Computed values

We ran r2SCAN on ZrGa5Y3O14 (P321) and found that its valence-band hole effective mass within the ab plane is 33 m_e and its hole effective mass along c is 1.9 m_e.
We ran r2SCAN+U on Cu2Fe3NbP6O24 (P1) and found that its hole effective mass at 5° from the a axis is 4.8 m_e and its effective hole mass 27° away from the [110] direction is 16 m_e.
We ran r2SCAN on CuZnS2O8 (P21/c) and found that its hole effective mass along the a axis is 1.7 m_e, its hole effective mass perpendicular to the ab plane is 8.1 m_e and its mh* along b is 10 m_e.
When Mn2P5O16 (P2/c) is calculated with r2SCAN+U, the mh* (16° from c*) is 1.6 m_e, the hole effective mass at 16° from the a axis is 15 m_e and the mh* along b is 31 m_e.
When AlPSe4 (C2/c) is calculated with r2SCAN+rVV10, the mh* along b is 1.8 m_e, the effective hole mass along a direction tilted 19° from the normal to the b–c plane is 2.1 m_e and the effective hole mass along a direction tilted 19° from the c axis is 3.0 m_e.
When C15H6CuN7S (Pmn21) is calculated with r2SCAN+rVV10, the mh* along b is 0.68 m_e and the hole effective mass along c is 27 m_e.
When Cu2PbTl3F9 (C2/m) is calculated with r2SCAN, the effective hole mass 17° away from the [10−1] direction is 5.3 m_e, the mh* along b is 7.0 m_e and the effective hole mass 19° away from the [101] direction is 16 m_e.
We ran r2SCAN+rVV10 on Sr6SbP3 (P21/m) and found that its mh* along b is 0.19 m_e and its effective hole mass 7° away from the [101] direction is 18 m_e.
When SnInF5 (Immm) is calculated with r2SCAN, the hole effective mass along the a axis is 0.76 m_e, the hole effective mass along c is 2.1 m_e and the mh* along b is 12 m_e.
When RbK2AmV2O8 (P-3m1) is calculated with r2SCAN, the valence-band hole effective mass within the ab plane is 4.4 m_e.
We ran r2SCAN on NpGaAcO6 (P312) and found that its hole effective mass along c is 17 m_e.
We ran r2SCAN on Zn4Li10O9 (P42/nmc) and found that its valence-band hole effective mass within the ab plane is 3.2 m_e and its hole effective mass along c is 3.4 m_e.